{"formula": "tetragonal Cu2GaSi", "sg": "P4/mmm", "case": "on the lattice of Ni2GaSi", "xc": "SCAN+rVV10", "remark": "doubtful", "mean Fermi velocity [10⁵ m/s]": 8.905}
{"formula": "LiCu3", "sg": "Pm-3m", "xc": "HSEsol", "remark": "doubtful", "mean Fermi velocity [10⁵ m/s]": 9.630}
{"formula": "cubic PtAg3", "sg": "Pm-3m", "xc": "LDA", "mean Fermi velocity [10⁵ m/s]": 8.105}
{"formula": "tetragonal Cd2PtAg", "sg": "P4/mmm", "xc": "HISS+SOC", "remark": "doubtful", "mean Fermi velocity [10⁵ m/s]": 12.22}
{"formula": "BaCa", "sg": "P-3m1", "xc": "WC", "remark": "doubtful", "mean Fermi velocity [10⁵ m/s]": 2.349}
{"formula": "tetragonal InSb", "sg": "I41/amd", "xc": "vdW-DF-cx", "remark": "doubtful", "mean Fermi velocity [10⁵ m/s]": 10.75}
{"formula": "TaAgCo2", "sg": "P4/mmm", "xc": "LDA", "remark": "doubtful", "mean Fermi velocity [10⁵ m/s]": 2.214}
{"formula": "trigonal BaLa", "sg": "P-3m1", "xc": "HSE03+SOC", "remark": "doubtful", "mean Fermi velocity [10⁵ m/s]": 2.064}
{"formula": "orthorhombic IrRu", "sg": "Pmmn", "xc": "r2SCAN", "remark": "doubtful", "mean Fermi velocity [10⁵ m/s]": 6.057}
{"formula": "rhombohedral HfNbC2", "sg": "R-3m", "case": "+1% biaxial strain in the (11-20) plane", "xc": "HSEsol", "mean Fermi velocity [10⁵ m/s]": 7.388}
{"formula": "orthorhombic Pt2Si", "sg": "Immm", "case": "on the lattice of Cu2Si", "xc": "r2SCAN", "remark": "doubtful", "mean Fermi velocity [10⁵ m/s]": 6.108}
{"formula": "orthorhombic NbRuNiCu", "sg": "Pmmm", "xc": "PBEsol", "mean Fermi velocity [10⁵ m/s]": 3.742, "shear modulus (Hill average) [GPa]": 105.7, "Young's modulus (Hill average) [GPa]": 275.7, "Poisson's ratio (Hill average)": 0.304, "longitudinal speed of sound in a polycrystal [km/s]": 6.104, "transverse speed of sound in a polycrystal [km/s]": 3.236}
{"formula": "ScAgZnAl", "sg": "F-43m", "case": "+3% biaxial strain in the (001) plane", "xc": "r2SCAN", "mean Fermi velocity [10⁵ m/s]": 7.796, "energy relative to the unstrained cell [meV/atom]": 8.117, "mean in-plane stress, positive in tension [GPa]": 2.941}
{"formula": "Ti3Pd", "sg": "I4/mmm", "xc": "r2SCAN", "mean Fermi velocity [10⁵ m/s]": 1.972, "Drude plasma energy (mean over directions) [eV]": 3.989, "Drude plasma energy (in the basal plane) [eV]": 4.522, "Drude plasma energy (along c) [eV]": 2.617, "resistivity times mean free path, ρλ (mean over directions) [10⁻¹⁶ Ω m²]": 10.30, "resistivity times mean free path, ρλ (in the basal plane) [10⁻¹⁶ Ω m²]": 8.488}
{"formula": "tetragonal ordered AgIn0.5Ga0.5", "sg": "P4/mmm", "case": "on the lattice of Mg2InGa", "xc": "r2SCAN", "remark": "doubtful", "mean Fermi velocity [10⁵ m/s]": 10.57}
{"formula": "L12 TiPd3", "sg": "Pm-3m", "case": "+0.75% biaxial strain in the (111) plane", "xc": "r2SCAN+rVV10", "mean Fermi velocity [10⁵ m/s]": 2.274, "energy relative to the unstrained cell [meV/atom]": 1.945, "mean in-plane stress, positive in tension [GPa]": 2.965}
{"formula": "hexagonal Ti", "sg": "P6/mmm", "case": "-2.4% uniaxial strain along [1-100]", "xc": "rSCAN", "mean Fermi velocity [10⁵ m/s]": 2.332}
{"formula": "tetragonal MoNbAl2", "sg": "P4/mmm", "case": "on the lattice of TiNbAl2", "xc": "HSE06", "remark": "doubtful", "mean Fermi velocity [10⁵ m/s]": 5.409}
{"formula": "BaRhZn2", "sg": "R-3m", "xc": "r2SCAN", "remark": "doubtful", "mean Fermi velocity [10⁵ m/s]": 4.082}
{"formula": "tetragonal AuSn2In", "sg": "I4/mmm", "xc": "AM05", "remark": "doubtful", "mean Fermi velocity [10⁵ m/s]": 11.14}
{"formula": "W2RuNi", "sg": "Pmm2", "case": "+2% uniaxial strain along [001], other dimensions held", "xc": "r2SCAN-L", "mean Fermi velocity [10⁵ m/s]": 3.293, "energy relative to the unstrained cell [meV/atom]": 6.747, "uniaxial stress, positive in tension [GPa]": 7.957}
{"formula": "orthorhombic YRhC2", "sg": "Amm2", "case": "-2% uniaxial strain along [010]", "xc": "r2SCAN", "remark": "doubtful", "mean Fermi velocity [10⁵ m/s]": 3.655}
{"formula": "tetragonal WPt2In", "sg": "P4/mmm", "xc": "LDA", "remark": "doubtful", "mean Fermi velocity [10⁵ m/s]": 4.130}
{"formula": "rhombohedral Ba2AgGa", "sg": "R3m", "xc": "WC", "remark": "doubtful", "mean Fermi velocity [10⁵ m/s]": 2.911}
{"formula": "hexagonal ZrAgZn", "sg": "P-6m2", "xc": "TPSS", "mean Fermi velocity [10⁵ m/s]": 3.966}
{"formula": "IrGe2", "sg": "Fm-3m", "xc": "HSE06", "remark": "doubtful", "mean Fermi velocity [10⁵ m/s]": 8.237}
{"formula": "tetragonal ordered Mg0.5Zn0.5Zr", "sg": "P4/mmm", "xc": "r2SCAN", "remark": "doubtful", "mean Fermi velocity [10⁵ m/s]": 3.535}
{"formula": "cubic CaAg2Sn", "sg": "Fm-3m", "xc": "r2SCAN+rVV10", "remark": "doubtful", "mean Fermi velocity [10⁵ m/s]": 9.743}
{"formula": "tetragonal InBi", "sg": "P4/nmm", "case": "+2.4% biaxial strain in the (001) plane, other dimensions held", "xc": "WC", "mean Fermi velocity [10⁵ m/s]": 6.275}
{"formula": "tetragonal MgScZnPt", "sg": "P4mm", "xc": "LDA", "remark": "doubtful", "mean Fermi velocity [10⁵ m/s]": 5.108}
{"formula": "cubic ordered Ba0.75Ca0.25", "sg": "Fm-3m", "xc": "MS2", "remark": "doubtful", "mean Fermi velocity [10⁵ m/s]": 1.957}
{"formula": "LaBr2", "sg": "R3m", "xc": "LDA", "mean Fermi velocity [10⁵ m/s]": 1.081}